Computed values

[WC] Ta2VO6 (P42/mnm), Ru substituting for V, 1 in 4 (remark: not the ground state; doubtful: the moment doesn't fit the electron count, so bands are partly filled on this k-mesh): theoretical highest occupied to lowest unoccupied eigenvalue gap = 0.000 eV
[DFT-PBEsol] InGa₄NAs₄ (R3m, No. 160), neutral vacant arsenic site (site 4 of 4), 40-atom supercell: theoretical highest occupied to lowest unoccupied eigenvalue gap = 0.000 eV
[rVV10] WMo₃S₆Te₂ (P6̄m2, No. 187), neutral molybdenum self-interstitial, 36-atom supercell (remark: doubtful: the moment doesn't fit the electron count, so bands are partly filled on this k-mesh): theoretical highest occupied to lowest unoccupied eigenvalue gap = 0.000 eV
[AM05] wurtzite InAs (P63mc), Se substituting for In, 1 in 18 (remark: doubtful: the moment doesn't fit the electron count, so bands are partly filled on this k-mesh): theoretical highest occupied to lowest unoccupied eigenvalue gap = 0.000 eV
[HSE06+D3(BJ)] ThOI₂ (R3m, No. 160), yttrium-on-thorium substitution, 1-in-7 replacement: theoretical highest occupied to lowest unoccupied eigenvalue gap = 0.000 eV
[WC] SnGeSeTe (Cc, No. 9), thallium-on-tin substitution, 1-in-8 replacement: theoretical highest occupied to lowest unoccupied eigenvalue gap = 0.000 eV
[DFT-HSE06] pyrite-type SnO₂, beryllium-on-tin substitution, 1-in-16 replacement: theoretical highest occupied to lowest unoccupied eigenvalue gap = 1.737 eV, total spin moment ms of the cell = 2 μB, maximum local spin moment = 0.800 μB
[DFT-HSE06] W₃MoS₄Se₂Te₂ (P3m1, No. 156): theoretical highest occupied to lowest unoccupied eigenvalue gap = 0.058 eV
[DFT-HSE06] LiSr₂AgO₄ (P4/mmm, No. 123), neutral silver on the lithium site, 32-atom supercell (remark: doubtful: the run may have ended in a false, metastable or unconverged electronic or spin state): theoretical highest occupied to lowest unoccupied eigenvalue gap = 0.000 eV, total spin moment ms of the cell = 0.000 μB, maximum local spin moment = 0.192 μB
[DFT-HSE06] Ti₄PdS₈ (I4̄m2, No. 119): theoretical highest occupied to lowest unoccupied eigenvalue gap = 0.098 eV
[DFT-HSE06] Cs2NiCl5 (I4mm), neutral Cl vacancy (site 1 of 2), 32-atom cell: theoretical highest occupied to lowest unoccupied eigenvalue gap = 1.016 eV, total spin moment ms of the cell = 3 μB, maximum local spin moment = 0.994 μB
[r2SCAN+D3(BJ)-ATM] stannite Cu₂CdGeTe₄, rhodium-on-cadmium substitution, 1-in-4 replacement: theoretical highest occupied to lowest unoccupied eigenvalue gap = 0.000 eV
[DFT-HSE06] SnGe₂Se₂Te (P3m1, No. 156), bismuth-on-germanium substitution (site 3 of 4), 25% Bi doping: theoretical highest occupied to lowest unoccupied eigenvalue gap = 0.000 eV
[DFT (LDA)] epsilon-InSe, niobium-on-selenium substitution (site 2 of 2), 1-in-16 replacement (remark: doubtful: the moment doesn't fit the electron count, so bands are partly filled on this k-mesh): theoretical highest occupied to lowest unoccupied eigenvalue gap = 0.000 eV
[DFT-HSE06] wurtzite-stannite Cu₂ZnSnS₄, tellurium-on-sulfur substitution (site 1 of 3), 1-in-16 replacement: theoretical highest occupied to lowest unoccupied eigenvalue gap = 1.052 eV
[DFT (LDA)] chalcopyrite CdSiAs₂ (I4̄2d, No. 122), gallium-on-cadmium substitution, 25% Ga doping: theoretical highest occupied to lowest unoccupied eigenvalue gap = 0.000 eV
[r2SCAN+rVV10] Cu3Au-type Pd₃Sn, gold-on-palladium substitution, 1-in-24 replacement: theoretical highest occupied to lowest unoccupied eigenvalue gap = 0.000 eV
[GAM] CuGaO₂ (Pna2₁, No. 33), zinc-on-copper substitution, 1-in-8 replacement: theoretical highest occupied to lowest unoccupied eigenvalue gap = 0.000 eV
[DFT-HSE06] MgInBi (F4̄3m, No. 216), neutral bismuth self-interstitial, 24-atom supercell: theoretical highest occupied to lowest unoccupied eigenvalue gap = 0.000 eV
[TASK] SrRuOsO₆ (P312, No. 149), sulfur-on-oxygen substitution, 5.56% S doping (remark: doubtful: a missing or small moment may come from starting with too little spin, or none): theoretical highest occupied to lowest unoccupied eigenvalue gap = 0.000 eV
[PBEsol+D3(BJ)] In₂Ga₂PAs₃ (Pm, No. 6): theoretical highest occupied to lowest unoccupied eigenvalue gap = 0.017 eV
[DFT-PBEsol] Cd₂Zn₂SSe₃ (P3m1, No. 156), bismuth-on-selenium substitution (next to 4 Zn), 1-in-12 replacement (remark: doubtful: the moment doesn't fit the electron count, so bands are partly filled on this k-mesh): theoretical highest occupied to lowest unoccupied eigenvalue gap = 0.000 eV
[DFT-PBEsol] K2Sc2As2O (I4/mmm), Ba substituting for K, 1 in 10: theoretical highest occupied to lowest unoccupied eigenvalue gap = 0.000 eV
[DFT-HSE06] In₅Al₃As₄Sb₄ (R3m, No. 160), germanium-on-antimony substitution (site 4 of 4), 1-in-12 replacement: theoretical highest occupied to lowest unoccupied eigenvalue gap = 0.000 eV